Simulation summary

chalcopyrite Ga0.5Al0.5N by r2SCAN+rVV10 -> enthalpy of formation -1.18 eV per atom
TiMoB4(103) slab in Immm, #71 by r²SCAN -> surface energy γ 2.54 J/m^2
ZnV4Se8 in F-43m, #216, temperature: 300 by r²SCAN -> four-phonon contribution to the total scattering rate of heat-carrying phonons at 300 K (BTE, r2SCAN) 2.8 %, thermal-conductivity-weighted median phonon mean free path at 300 K from r2SCAN BTE calculations 156.4 nm
Pd7Au2O10 in P-1 by r²SCAN -> net magnetization 0.00 μB per atom